Computed values

## VHfS4 (C2/m)
HSE06 results
largest spin moment on one atom: 1.042 μB

## NiBrI, sheet
WC results
largest spin moment on one atom: 1.296 μB

## trigonal MgMnO2 (P3m1)
PBEsol results
remark: not the ground state
largest spin moment on one atom: 4.201 μB
shear modulus (Hill average): 28.70 GPa
Young's modulus (Hill average): 79.94 GPa
elastic constant C11: 163.8 GPa
elastic constant C12: 108.3 GPa
elastic constant C13: 106.8 GPa

## orthorhombic V2Pd2Ag (Cmcm)
PBE results
largest spin moment on one atom: 1.270 μB

## hexagonal Mn2SeTe (P-6m2)
SCAN results
largest spin moment on one atom: 4.244 μB

## cubic K3FeF6 (Fm-3m)
PBE+U results
largest spin moment on one atom: 4.420 μB

## cubic Mn3O4 (Fd-3m), P = 8 GPa
WC results
largest spin moment on one atom: 3.441 μB
experiment: Mn3O4 (hausmannite, I41/amd) at ambient pressure: ordered moment = 3.64 μB (for Mn, 4.7 K, octahedral B site)

## orthorhombic RbV2F7 (Cmmm)
PBE+U results
largest spin moment on one atom: 1.910 μB

## rhombohedral Sc2BiFeO6 (R3), (11-20) in-plane biaxial strain of +4.5%, no out-of-plane cell relaxation
LDA results
largest spin moment on one atom: 4.054 μB

## tetragonal Hf4MnPb2 (I4/mcm)
PBE results
largest spin moment on one atom: 0.060 μB

## rhombohedral VCl3 (R-3)
rVV10 results
remark: not the ground state
largest spin moment on one atom: 1.650 μB

## Co2AlO4 spinel
PBEsol results
largest spin moment on one atom: 2.724 μB

## VS2, atomically thin sheet
LDA results
remark: doubtful: the smearing may have much effect on the result
largest spin moment on one atom: 0.001 μB

## monoclinic Cu2VSiO5 (P2_1)
r2SCAN results
largest spin moment on one atom: 1.770 μB

## orthorhombic BaLaNiO4 (Cmcm)
r2SCAN results
largest spin moment on one atom: 1.090 μB

## orthorhombic Li2Gd2SiGe (Pmmn)
PBE+U results
largest spin moment on one atom: 6.960 μB